Computed values

1. rhombohedral perovskite potassium niobate, V_O⁰ center, μ_O at the O-rich limit: DFT (r2SCAN) formation energy 5.46 eV
2. ScRh16Pt7 (space group Cm): DFT (r2SCAN) volume 14.3 Å³/atom
3. W4Co2C (space group Fd-3m): DFT (r2SCAN) shear modulus 160 GPa, Young's modulus 411 GPa
4. SbSiTe3 (space group R-3, No. 148): rev-vdW-DF2 net magnetic moment 0.00 μB/atom
5. AgCuZnSnSe4 (space group I-4, No. 82): the study of doping limits (r2SCAN, against HSE06's band edges) n-type doping limit below the conduction-band bottom 0.01 eV, p-type doping limit above the valence-band top 0.27 eV
6. ZrTi2Ge (space group Cmcm, No. 63): r2SCAN+rVV10 density 6.02 g/cm³, energy above competing phases 5 meV/atom, cohesive energy 5.60 eV/atom, states at Fermi level 0.68 per eV per atom
7. Cs2BaNb2O7 (space group C2/m): DFT (r2SCAN) formation energy -2.83 eV/atom
8. post-perovskite magnesium metasilicate (112): DFT (r2SCAN) surface energy 0.80 J/m2